Formula  Space group  Case  Theory  Change in volume [%]
GaAl4N5  R3m  P = 2 GPa  r²SCAN  -0.935
Al2B3N5  I-4m2  P = 4 GPa  r²SCAN  -1.313
ScZn3InO6  R3m  P = 8 GPa  r²SCAN  -4.591
Ba2TaSnO6  P4/mmm  P = 12 GPa  r²SCAN  -8.423